Calculated properties

Formula	System	Functional	Remark	Result
PtCl(CO)* → PtCl* + CO* over the Si-terminated (011) facet of PtSi (b < a < c)	-	r2SCAN+rVV10//rev-vdW-DF2	this method puts whole depositions too far uphill	reaction energy with each species adsorbed separately 1.14 eV
surface reaction W(C2H5)F_ads → W(C2H5)_ads + F_ads on single-crystal W(110)	-	RPBE//rev-vdW-DF2	this method puts whole depositions too far uphill	reaction energy with each species adsorbed separately 1.02 eV
the reaction SiCl3N(C(CH3)(NCH3))(CH3)* → SiCl2N(C(CH3)(NCH3))(CH3)* + Cl* on Ni-terminated δ-Ni2Si(100) (axes b < a < c)	-	rev-vdW-DF2	not checked against measurements; a lower, chelated state may have been missed	reaction energy with each species adsorbed separately -1.43 eV
reaction Sc(MeCp)* + H* → Sc* + MeCpH* on Al/Sc-terminated Al3Sc(111)	MeCpH: 1-methylcyclopentadiene	RPBE//rev-vdW-DF2	this method puts whole depositions too far uphill	reaction energy with each species adsorbed separately 2.47 eV
reaction Ir(EtCp)* + H* → Ir* + EtCpH* on Ir(111)	EtCpH: 1-ethylcyclopentadiene	RPBE//rev-vdW-DF2	this method puts whole depositions too far uphill	reaction energy with each species adsorbed separately 1.79 eV
the reaction HBr* → Br* + H* on Si-terminated C49-TiSi2(021) (axes a < c < b)	-	rev-vdW-DF2	not checked against measurements	reaction energy with each species adsorbed separately -1.75 eV
α-cristobalite SiO2(101) terminated by 4.9 non-geminal single silanol groups per nm²	reaction Ga-O-H* + Hf(NMe2)4 → Ga-O-Hf(NMe2)3* + HNMe2 (next cycle's ligand exchange; following O-H* + GaMe3 → O-GaMe2* + CH4 and then O-GaMe2* + H2O → O-GaMe(OH)* + CH4 and then O-GaMe(OH)* + H2O → O-Ga(OH)2* + CH4; the grafted Ga is bonded to one O and one OH of the surface), 1.63 nm² supercell	r2SCAN+rVV10	not checked against measurements	energy change from the separated reactants to the separated products, at the energetically preferred site found -1.71 eV
clean TiN(100) surface	reaction NMe3 → C3H8N* + H* (by C-H scission, on the surface's metal atoms; NMe3 = trimethylamine), surface cell area 1.16 nm²	optB88-vdW//r2SCAN+rVV10	not checked against measurements	ΔE_rxn (separated reactants → adsorbed products) -0.25 eV
Si(100)-(2×1), with one H on each dimer atom	reaction Ru(chd)(CO)3 → Ru(chd)(CO)2* + CO (Ru(chd)(CO)3 = tricarbonyl(1,3-cyclohexadiene)ruthenium), 1.18 nm² cell	ωB97M-V//r2SCAN+rVV10	not checked against measurements	ΔE_rxn (separated reactants → adsorbed products) -0.06 eV; net reaction energy with reactants and products at infinite separation 0.10 eV; desorption energy of the gaseous by-product 0.16 eV
a-InGaZnO4, surface OH number density = 6.9 per nm²	etch step HCl(g) → Cl (on 1 Ga) + H (on 1 O) (HCl splitting its H-Cl bond, starting over Zn and O), 1.16 nm² supercell	r2SCAN+rVV10	not checked against measurements; one patch of a glass that a learned potential made; the surface is metastable, as it has a lower form	E(product) − E(separated reactants) -1.16 eV
(CH3)3CNH(ads) → (CH3)3CN(ads) + H(ads) on ε-TaN(10-11) (N termination)	-	r2SCAN+rVV10//rev-vdW-DF2	not checked against measurements	reaction energy with each species adsorbed separately -0.96 eV
SiHF* → SiH* + F* on the Si-terminated NbSi2(10-12) surface	-	r2SCAN+rVV10//rev-vdW-DF2	not checked against measurements; the surface itself rearranges	reaction energy with each species adsorbed separately -0.18 eV
(2×1)-reconstructed Ge(100) surface with each dimer atom capped by a single H	etch step (*Ge)2(*GeH)GeH + H(g) → (*Ge)2GeH2 + *GeH• (H• breaking the Ge-Ge dimer bond), cell area 1.28 nm²	HSE06-D3(BJ)//r2SCAN+rVV10 with a ωB97M-V cluster correction	not checked against measurements	E(product) − E(separated reactants) -1.39 eV
amorphous Si3N4 with 4.3 NH2 and 4.3 NH per nm²	etch step (*N)SiF3 + HF(g) + NH3(g) → *NH + NH3(g) + SiF4(g) (HF breaking the last Si-N back bond, with NH3 as the proton's relay; once the site has reacted with 2 HF; the site also has a dative bond to *NH2), at the Si that starts bonded to F at 1.61, F at 1.61, F at 1.63, N at 1.73 and N at 2.15 Å, whose 1.73 Å bond breaks, 1.16 nm² cell	rev-vdW-DF2//r2SCAN+rVV10	not checked against measurements; its edge-sharing tetrahedra may be unusually reactive; one patch of a glass that a learned potential made; one site of one small amorphous model; the surface is metastable, as it has a lower form	reaction energy ΔE_r (free reactants → free products) -0.47 eV
clean (111) surface of copper	reaction AlMe3 → AlMe2* + Me* (AlMe3 = trimethylaluminium), surface cell area 0.88 nm²	r2SCAN+rVV10	not checked against measurements	ΔE_rxn (separated reactants → adsorbed products) -1.12 eV
Si2N2O in the amorphous state	reaction Si-O + HF → Si-F + H-O of one molecule with one Si-O bond, one site picked for a low-lying TS, d(Si–O) = 1.62 Å, ∠Si–O–Si = 94°, attacked Si bound to 2 O + 2 N, leaving O to 2 Si	rev-vdW-DF2 on r2SCAN+rVV10 geometries	the same calculation in r2SCAN+rVV10 missed its lab check on reaction energies; a learned potential made the glass; other bonds change too; the molecule splits at another bond first; the attacked bond doesn't fully break	ΔE_rxn (vs. free molecule + empty glass, negative = favourable) -0.74 eV